Calculated properties

ωB97X-D3(BJ) run on gaseous GeF4(NMe3), name: tetrafluoro(trimethylamine)germanium finished: Ge–F interatomic distance (central atom to ligand) = 1.737 Å, Ge–N separation = 2.116 Å, smallest ∠(F–Ge–F) = 95 degrees, largest F–Ge–F bond angle = 119 degrees, smallest fluorine–germanium–nitrogen angle = 85 degrees, largest angle subtended at Ge by F and N = 180 degrees